{"compound": "WMo₂Si₆", "space_group": "C222", "method": "r2SCAN meta-GGA", "formation energy per atom [eV per atom]": -0.37}
{"compound": "Ba₂CuO₂Br", "space_group": "R3̄m", "method": "HSEsol", "formation energy per atom [eV per atom]": -2.20}
{"compound": "AcBC₂N₂", "space_group": "P2₁/m", "method": "r2SCAN meta-GGA", "formation energy per atom [eV per atom]": -0.36}
{"compound": "TiB₄CO₆", "space_group": "F4̄3m", "method": "r2SCAN meta-GGA", "formation energy per atom [eV per atom]": -2.29}
{"compound": "NaMn3O4", "space_group": "Pc", "method": "r2SCAN meta-GGA", "formation energy per atom [eV per atom]": -1.87}
{"compound": "YFe₂B₂", "space_group": "I4/mmm", "method": "r2SCAN meta-GGA", "formation energy per atom [eV per atom]": -0.34}
{"compound": "Y₂SiIBr", "space_group": "P3m1", "method": "r2SCAN+rVV10", "formation energy per atom [eV per atom]": -1.47}
{"compound": "Mg₂PoTe", "space_group": "Pna2₁", "method": "r2SCAN+rVV10", "formation energy per atom [eV per atom]": -0.88}
{"compound": "Na₂S·5H₂O", "space_group": "Cmcm", "method": "r2SCAN+rVV10", "formation energy per atom [eV per atom]": -1.13, "experiment": "formation enthalpy = -452.7 kcal/mol for Na2S(H2O)5 (298 K)"}
{"compound": "BaCuSb", "space_group": "P6₃/mmc", "method": "DFT (PBEsol)", "formation energy per atom [eV per atom]": -0.70}
{"compound": "LaNb₂VO₆", "space_group": "P1", "method": "r2SCAN meta-GGA", "formation energy per atom [eV per atom]": -2.93}
{"compound": "CsK₂Bi", "space_group": "Fm3̄m", "method": "DFT (PBE)", "formation energy per atom [eV per atom]": -0.37}
{"compound": "Fe₂ClF₅", "space_group": "Imm2", "method": "r2SCAN+rVV10", "formation energy per atom [eV per atom]": -2.35}
{"compound": "InAlP₂", "space_group": "Pna2₁", "method": "r2SCAN meta-GGA", "formation energy per atom [eV per atom]": -0.56}
{"compound": "Ra2BiPaO6", "space_group": "I4/m", "method": "r2SCAN meta-GGA", "formation energy per atom [eV per atom]": -2.91}
{"compound": "Na₂LiFeF₆", "space_group": "Fm3̄m", "method": "HSE06 hybrid DFT", "formation energy per atom [eV per atom]": -2.82}
{"compound": "NiCoMn₂Te₄", "space_group": "P1", "method": "r2SCAN meta-GGA", "formation energy per atom [eV per atom]": -0.27}
{"compound": "Mn(BF4)F", "space_group": "Cmc21", "method": "r2SCAN+U+rVV10", "formation energy per atom [eV per atom]": -2.98}
{"compound": "KBeP", "space_group": "P-6m2", "method": "r2SCAN meta-GGA", "formation energy per atom [eV per atom]": -0.56}
{"compound": "BaSb", "space_group": "C2/m", "method": "r2SCAN+rVV10", "formation energy per atom [eV per atom]": -1.18}
{"compound": "BiCu₂O₄", "space_group": "I4₁/a", "method": "DFT (PBE)", "formation energy per atom [eV per atom]": -0.79}
{"compound": "EuO₂H", "space_group": "R3̄m", "method": "DFT (PBE)", "formation energy per atom [eV per atom]": -2.13}
{"compound": "MgMnF3", "space_group": "Pm-3m", "method": "r2SCAN+U", "formation energy per atom [eV per atom]": -2.73}
{"compound": "Be₃B₁₄", "space_group": "R3m", "method": "r2SCAN meta-GGA", "formation energy per atom [eV per atom]": 0.00}